NbAu (#67) by the RPA on the bulk modulus (on r²SCAN's orbitals) → bulk modulus K calculated within the RPA 181 GPa
Li5Zr3S8 (#166) by the RPA on the bulk modulus (on r²SCAN's orbitals) → bulk modulus K calculated within the RPA 59 GPa